Simulation summary

formula	space group	case	functional	remark	result
BaSr2Ca2	P4/mbm	-	r2SCAN	-	Sr local moment 0.04 μB; Ca local moment 0.05 μB
orthorhombic SrCuZn₃	Cmcm	-	r2SCAN	-	minimum Cu–Zn interatomic distance 2.48 Å; minimum Sr–Cu interatomic distance 3.28 Å
monoclinic ScCuGa	C2/m	-	r2SCAN	-	minimum Cu–Ga interatomic distance 2.41 Å; minimum Sc–Cu interatomic distance 2.84 Å
mooihoekite Cu₉Fe₉S₁₆	-	-	r2SCAN	-	ρλ figure of merit along the worst transport axis 194 ×10⁻¹⁶ Ω m²; degree of transport spin polarisation 65 %
orthorhombic MgAg₄Sn	Cmmm	-	r2SCAN	-	ρλ figure of merit along the worst transport axis 12.7 ×10⁻¹⁶ Ω m²
cubic La₁₇Al₄Ge₉N₃₃	F4̄3m	-	r2SCAN	-	average net Bader charge per La atom 1.94 e; average net Bader charge per Al atom 2.47 e; average net Bader charge per Ge atom 1.97 e; average net Bader charge per N atom -1.84 e
Ca2Cu4Al5	Fmmm	-	r2SCAN	-	C_abs/V of a small sphere in water (400–700 nm) 17 μm²/μm³; C_abs/V of a small sphere in water (700–1350 nm) 4.9 μm²/μm³
cubic CaCu₃Ir₄O₁₂	Im3̄	-	r2SCAN	-	magnitude of m_s(Cu) with SOC 0.49 μB; total spin moment (SOC included) 0.57 μB per formula unit
NaAuSe2	P21/c	-	r2SCAN	-	modulus of rigidity (G) 14.1 GPa; E 36.4 GPa; lateral contraction ratio ν 0.29; ρ_calc 6.46 g/cm^3; incompressibility K 28.3 GPa; elastic anisotropy (universal index) 1.4
hexagonal Sc₃OsAl₃Si₂	P6̄2m	-	r2SCAN	-	ρλ figure of merit along the worst transport axis 52.2 ×10⁻¹⁶ Ω m²
ScMg3Cu4	P4/mmm	-	r2SCAN	-	mean Bader basin volume V_Bader of Sc 11.2 Å3; mean Bader basin volume V_Bader of Mg 6.0 Å3; mean Bader basin volume V_Bader of Cu 24.1 Å3
monoclinic Li₃Nd₂HoS₆	C2/m	-	r2SCAN	4f levels left out	energy above the ground-state hull 22 meV per atom; ρ_calc 4.28 g/cm^3
triclinic PoCl₆F₂	P1̄	-	HSE06	-	calculated smallest direct gap 1.63 eV; calculated band gap with SOC 1.24 eV; calculated minimum direct band gap with spin-orbit coupling 1.25 eV
tetragonal GdZnSbO	P4/nmm	-	HSE06	-	calculated smallest direct gap 1.05 eV; calculated band gap with SOC 0.78 eV
tetragonal BaPdAgSb₂	I4̄m2	-	r2SCAN+rVV10	-	real part of the dielectric function at 633 nm 1.0; imaginary part of the dielectric constant at a wavelength of 633 nm 12
monoclinic Ce₂AgP₂N	C2/m	-	r2SCAN	-	μ_0M 0.025 T; electron spin polarisation at ε_F 37 %
triclinic C₂₈H₂₈CdCl₂N₈	P1̄	-	r2SCAN+rVV10	-	energy above the ground-state hull 188 meV per atom; energy of cohesion 4.91 eV/atom; ρ_calc 1.64 g/cm^3
tetragonal LaNiN	P4₂/mmc	-	r2SCAN	-	imaginary part of the interband dielectric function at 0.5 eV 30; imaginary part of the interband dielectric function at 0.75 eV 24; imaginary part of the interband dielectric function at 1 eV 16; imaginary part of the interband dielectric function at 1.25 eV 12; imaginary part of the interband dielectric function at 1.5 eV 13; imaginary part of the interband dielectric function at 2 eV 14
triclinic AgVP₂Se₆	P1	-	r2SCAN+rVV10	-	m_n* at 35° to the bc-plane normal 5.8 m_e; m_e* (21° from c*) 9.8 m_e; m_e* at 29° from b 13 m_e
triclinic BiZn₂VO₆	P1̄	-	r2SCAN	-	average net Bader charge per Bi atom 1.99 e; average net Bader charge per Zn atom 1.36 e; average net Bader charge per V atom 2.25 e; average net Bader charge per O atom -1.16 e
monoclinic K₅AmO₅	C2/m	-	r2SCAN	-	minimum Am–O interatomic distance 2.08 Å; minimum K–O interatomic distance 2.58 Å
rhombohedral La₈GeTe₄S₃	R3̄m	-	r2SCAN+rVV10	-	S 3p-band center vs. E_F (occupied states) -4.66 eV
tetragonal Sc₂CrCo₅B₂	P4/mbm	-	r2SCAN	-	μ_0M 0.060 T; electron spin polarisation at ε_F 57 %
Ca2Al3	Fdd2	-	r2SCAN	metallic, and in good metals electrons carry most of the heat	Wiedemann–Franz electronic thermal conductivity at 300 K 12 W/m-K; B/G ratio 1.53; longitudinal acoustic velocity 6.32 km/s; transverse acoustic velocity 3.73 km/s; average sound velocity 4.14 km/s; θ_Debye 424 K; glass limit of κ_lat 0.91 W/m-K
tetragonal Sc₂PdAl₈	P4/mmm	-	r2SCAN	-	mean Bader basin volume V_Bader of Sc 11.6 Å3; mean Bader basin volume V_Bader of Pd 33.9 Å3; mean Bader basin volume V_Bader of Al 16.4 Å3
tetragonal Ba₂CuUO₆	I4/mmm	-	HSE06	-	calculated band gap E_g 3.15 eV
La4Sb2N2S	C2/m	-	r2SCAN+rVV10	-	average net Bader charge per La atom 1.75 e; average net Bader charge per Sb atom -1.16 e; average net Bader charge per N atom -1.67 e; average net Bader charge per S atom -1.37 e
orthorhombic Sr₂BN₂Cl	Pnma	-	r2SCAN	-	average net Bader charge per Sr atom 1.58 e; average net Bader charge per B atom 2.11 e; average net Bader charge per N atom -2.21 e; average net Bader charge per Cl atom -0.85 e
monoclinic C₁₄H₁₂Br₂CoO₆	C2/c	-	r2SCAN+rVV10	-	E(VB) − E(VB−1) in the spin channel of the valence-band maximum 0.00 eV; absolute energy difference between the majority- and minority-spin VBMs 0.41 eV
monoclinic Hf₂Rh₂SbAs	Pm	121Sb Mössbauer spectrum	r2SCAN	-	site-averaged isomer shift δ_IS (rel. to InSb) 2.79 mm/s
rhombohedral LiZr₂(AsO₄)₃	R3̄c	-	r2SCAN + SOC	-	valence-band spin splitting 0.00 meV; valence-band spin-splitting strength α_v 0.00 eV Å; conduction-band spin splitting 0.00 meV; spin-splitting coefficient α for conduction electrons 0.00 eV Å
Au4I3Cl	Cmm2	-	r2SCAN+rVV10	-	volume 30.0 Å³/atom